[r2SCAN meta-GGA] FePd12In3 in P4/mmm, tetragonal: net moment = 0.00 μB per atom
[r²SCAN shifted to the HSE06 gap] AgSc(SeO4)2 in R-3: onset of direct absorption at 1 per μm = 5.33 eV, computed onset above band gap = 0.69 eV, onset of direct absorption at 10 per μm = 6.16 eV, direct absorption at 589 nm = 0.00 per μm, efficiency of an ideal solar cell 0.5 μm thick by direct absorption = 0.0 %
[r2SCAN meta-GGA] SrB2S4 in Cccm: nearest neighbours (B–S) = 1.93 Å, nearest neighbours (Sr–S) = 3.09 Å
[r2SCAN meta-GGA] La2Rh2Ga in Cmce: elastic constant (C11) = 142 GPa, elastic constant (C12) = 58.8 GPa, elastic constant (C13) = 68.7 GPa, elastic constant (C22) = 94.3 GPa, elastic constant (C23) = 104 GPa, elastic constant (C33) = 127 GPa